Computed values

With r²SCAN, we obtain for K2AgF5 (space group C2/c) an E above hull of 24 meV per atom.